DFT results

According to PBEsol, a Ge substitutional on In (site 2 of 2) in indium vanadate-I (1 out of 4) (remark: doubtful) has a substitution energy of 1.44 eV. According to r2SCAN, a neutral Ti-on-Bi antisite in Bi₂CuTi₄ (#15) (28-site supercell, all Δμ = 0 relative to the elemental phases) has a defect formation energy of 1.69 eV. According to r2SCAN, Mo₃Zr₂Ge₄ (#14) has a lattice constant a of 6.846 Å, a lattice constant b of 6.872 Å, a lattice constant c of 6.754 Å, a density of 8.452 g/cm³, a mean distance to the nearest neighbour of 2.594 Å and a β of the conventional cell of 109.8 °. At the r2SCAN level, Fe2Co8Ni5Pd (Cm) shows a density of 9.176 g/cm³, a mean distance to the nearest neighbour of 2.452 Å, a lattice constant a of 8.619 Å, a lattice constant b of 5.020 Å, a lattice constant c of 8.695 Å and a β of the conventional cell of 109.0 °. At the r2SCAN level, Hf substituting for Al in monoclinic AlNbO4 (C2/m) (25% Hf) shows a net spin moment of the cell of 1 μB. At the PBEsol level, a neutral vacancy on the Ge sublattice (site 2 of 3) in Ir₅Ge₇ (#107) (in the germanium-rich limit, using a cell of 36 atoms) shows a defect formation energy of 2.35 eV. According to r2SCAN+D3(BJ), a sheet of HgGaTeI (P3m1) (2 layers) (remark: doubtful) has a mean electron mass of 0.34 electron masses. At the MACE-MPA-0+D3(BJ) (machine-learned potential) level, InCdCsP₂ (#12) shows a volume of 30.1 Å³ per atom. At the HSE06 level, ordered ZnS₀.₂₅Se₀.₅Te₀.₂₅ (#38) shows a computed band gap of 1.59 eV. At the PET-OMat-S (machine-learned potential) level, a SnPdSe₂(112̄0) slab (#166) (slab thickness = 7.9 Å) shows a surface energy of 0.37 J/m². At the LDA level, a Zn₃BeS₄(100) slab (#121) (slab thickness = 10.5 Å) shows an electron affinity of 5.31 eV. According to MACE-MPA-0 (machine-learned potential), a Pd₂Mo(001) slab (#63) (slab thickness = 11.1 Å) has a surface energy of 1.63 J/m². According to r2SCAN+rVV10+SOC, a TiTl₂Cl₂Br₄(110) slab (#12) (slab thickness = 11.5 Å) has a computed smallest direct gap of 1.966 eV. At the HSE06 level, the (100) surface of CaMgSb (I4/mmm) (8.8 Å film) (remark: doubtful: it includes the strain energy of another functional's geometry) shows a surface energy of 0.81 J/m². At the r2SCAN level, MnCrY₂O₆ (#14) (remark: not the ground state) shows a net moment of 0.70 μB per atom. According to r2SCAN, FeSc₂C₂ (#12) has a density of states within about 0.4 eV of the Fermi level of 0.492 states/eV per atom, a spin polarisation near the Fermi level of -17.36 % and a largest spin moment on one atom of 1.800 μB. At the SOGGA level, a Bi₂PdY₆(101̄0) slab (#189) (slab thickness = 21.7 Å) (remark: doubtful: it includes the strain energy of another functional's geometry) shows a surface energy of 0.99 J/m². According to r2SCAN, Ni₂Pd₂TiZr₂As₄ (#1) has a lattice constant a of 3.835 Å, a lattice constant b of 6.456 Å and a lattice constant c of 7.376 Å. At the PBEsol level, a Ru₃Nb₂Ti(112̄0) slab (#164) (slab thickness = 8.8 Å) shows a work function of 4.53 eV. According to PBEsol+DMFT, PdBa₃O₄ (#139) has a largest lasting moment of a d shell in the paramagnet of 0.018 μB and a largest instantaneous moment of a d shell of 0.855 μB. According to PBEsol, the (100) surface of Ni3Cu4 (C2/m) (5.4 Å film) has a net moment of 0.14 μB per atom. According to BEEF-vdW, a neutral Rh-on-Au antisite (next to 2 Au and 6 Bi) in Bi₄Au₂Rh (#12) (simulation box of 28 atoms) has a density of states within about 0.4 eV of the Fermi level of 0.495 states/eV per atom. According to HSE06, a neutral Nb-on-Ta antisite in TaNb4Ge3 (C2/c) (32-atom cell, from the pure elements) (remark: doubtful: it includes the strain energy of another functional's geometry) has a defect formation energy of -0.18 eV. At the HISS level, Al₂C (#164) shows a density of states within about 0.4 eV of the Fermi level of 0.111 states/eV per atom. At the PBEsol level, In substituting for Sn in MgAg2Sn (P4/mmm) (1 in 8) shows a density of states within about 0.4 eV of the Fermi level of 0.290 states/eV per atom. At the r2SCAN level, a neutral vacancy on the O sublattice (site 1 of 7) in Cu₃K₂Ge₅O₁₄ (#2) (48-site supercell, all Δμ = 0 relative to the elemental phases) (remark: doubtful) shows a defect formation energy of 3.33 eV. According to r2SCAN, Sb substituting for S (next to 4 Cd) in Cd3HgS4 (P-4m2) (1 in 16) has a lattice constant a of 4.164 Å, a lattice constant c of 12.01 Å, a mean distance from the doped site to its 4 nearest neighbours of 2.753 Å and a change in volume per atom of 1.920 %. At the MACE-MPA-0 (machine-learned potential) level, ordered Sr₀.₅Ca₀.₅Mg₀.₂₅Zn₀.₇₅ (#69) shows a transverse speed of sound in a polycrystal of 2.152 km/s and an elastic Debye temperature of 230.7 K. According to rVV10, a neutral Sn-on-S antisite (site 1 of 3) in ordered Sn₀.₇₅Ge₀.₂₅S₀.₇₅Se₁.₂₅ (#156) (48-site supercell, all Δμ = 0 relative to the elemental phases) has a defect formation energy of -1.18 eV. According to PBEsol, a W substitutional on vanadium in Al₅V₄ (#139) (1 out of 12) has a density of states within about 0.4 eV of the Fermi level of 0.733 states/eV per atom. According to LDA, Cu₃Ti₂Ta₂ (#156) has a density of states within about 0.4 eV of the Fermi level of 1.004 states/eV per atom and an energy of mixing from Ta4Cu3 and Ti4Cu3 in the P6/mmm structure of -5.270 meV/atom. According to PBEsol, a neutral F vacancy (site 2 of 3) in Sc2InF7 (Cmmm) (30-atom cell, from the pure elements) has a defect formation energy of 6.35 eV.